{"formula": "SiH(CH3)3 on CH3/Ir(111) at a precoverage of 7.8 CH3/nm²", "case": "surface cell area 1.03 nm²", "xc": "rev-vdW-DF2", "d(C–Si) in the adsorbate [angstrom]": 1.88, "d(Si–H) in the adsorbate [angstrom]": 1.50}